Calculated properties

compound, space group, system, functional, remark, result, lab value
tantalum selenide (Ta2Se5), "Pmmn, orthorhombic", "2D sheet, 1 layer thick", HSE06@PBE, -, CBM depth below vacuum 4.98 eV, -
ordered PbS0.8Se0.2, "C2/m, monoclinic", "neutral sulfur self-interstitial (S_i), 30-atom supercell, elemental reference states", optB86b-vdW, doubtful: it includes the strain energy of another functional's geometry, defect formation energy 1.47 eV, -
WC-type molybdenum monocarbide, -, "neutral molybdenum vacancy (V_Mo), supercell of 36 atoms", r2SCAN meta-GGA, -, density of states N(E) averaged over approximately EF ± 0.4 eV 0.280 states/eV per atom, -
indium aluminum phosphide (InAl2P3), "Imm2, orthorhombic", "(010) facet, 11.9 Å thin film", r2SCAN meta-GGA, -, CBM depth below vacuum 4.40 eV, -
ScTaO4 (scandium orthotantalate), "I-4m2, tetragonal", -, DFT (PBEsol), doubtful, electron band mass 0.47 m_0, -
ZrSiC2, "R3m, rhombohedral", "silicon-site gallium (Ga_Si), 1-in-7 replacement", DFT-LDA, doubtful: it includes the strain energy of another functional's geometry, energy of substitution 1.61 eV, -
ordered GaSe0.5S0.5, "Cm, monoclinic", "2D sheet, 2 ML", r²SCAN+D3(BJ), doubtful, hole eff. mass (directional harmonic avg.) 2.883 m_0, -
molybdenum platinum silicide (MoPt2Si3), "Pmc21, orthorhombic", "neutral interstitial boron atom (B_i), 24-atom supercell, elemental reference states", DFT (PBEsol), -, defect formation energy 1.93 eV, -
sodium indium selenide (NaInSe2), "R-3m, rhombohedral", "(11-20) facet, 7.9 Å thin film", DFT (PBEsol), -, ionization potential 5.46 eV, -
Cs2GeCl6 (caesium hexachlorogermanate), "Fm-3m, cubic", "(111) facet, 11.4 Å thin film", DFT (PBE), -, ionization potential 6.50 eV, -
ordered ZnTe0.5S0.5, "P-4m2, tetragonal", -, revPBE+D3(BJ), -, average volume per atom 23.1 Å^3/atom, -
GeS2, P3221, "(10-10) surface, 11.5 Å film", DFT-LDA, -, γ_surf 0.07 J m-2, -
CaPtSi3, I4mm, "Sr substituting for Ca, 1 in 5", PET-OMat-S (machine-learned potential), -, energy of substitution 0.00 eV, -
lithium germanide (LiGe), "I41/amd, tetragonal", -, DFT (PBEsol), -, unit-cell edge length a 4.016 Å; unit-cell parameter c 22.87 Å, "a = 4.053, c = 23.282 Å (high-pressure phase, powder)"
ScAlIn2O6, Cm, -, DFT-LDA, -, formation energy -2.58 eV/atom, -
hafnium titanium carbide (Hf2TiC3), "Immm, orthorhombic", "(001) facet, 4.8 Å thin film", r2SCAN meta-GGA, -, vacuum work function 3.48 eV, -
sodium barium bismuth phosphide (Na3Ba3BiP2), "P-6, hexagonal", -, r2SCAN meta-GGA, -, hole eff. mass (directional harmonic avg.) 0.303 m_0; Hill-averaged shear modulus GH 20.01 GPa; Young's modulus E in the Hill approximation 49.55 GPa; highest Γ-point phonon frequency of the simulation cell 184.8 cm^-1; Poisson's ratio (Voigt–Reuss–Hill average) 0.238; longitudinal sound velocity vl (polycrystalline) 3.631 km/s, -
platinum copper oxide (PtCuO2), "Pmna, orthorhombic", "(110) facet, 9.9 Å thin film", DFT (PBEsol), -, γ_surf 1.37 J m-2, -
hafnium zirconium niobium nitride (HfZrNbN3), "I4mm, tetragonal", "(110) facet, 6.7 Å thin film", PET-OMat-S (machine-learned potential), -, γ_surf 1.15 J m-2, -
tin hafnium oxide (SnHf3O8), "P2, monoclinic", -, SevenNet-l3i5 (machine-learned potential), -, average volume per atom 12.4 Å^3/atom, -
TiO2 (titania), "Pnma, orthorhombic", "(010) facet, 5.7 Å thin film", DFT (PBEsol), doubtful: it includes the strain energy of another functional's geometry, γ_surf 0.29 J m-2, "TiO2 (rutile, P42/mnm): mean surface energy 2.2 J/m² (surface enthalpy)"
intermetallic TiAu4 (110), "I4/m, tetragonal", 13.7 Å thin film, SevenNet-0 (machine-learned potential), -, γ_surf 0.66 J m-2, -
ordered MgGe0.5Si0.5N2, "I-4, tetragonal", -, r2SCAN meta-GGA, -, unit-cell edge length a 4.633 Å; unit-cell parameter c 8.286 Å, -
manganese cobalt iron oxide (MnCoFe4O8), "F-43m, cubic", -, DFT (PBE), -, average volume per atom 9.8 Å^3/atom, -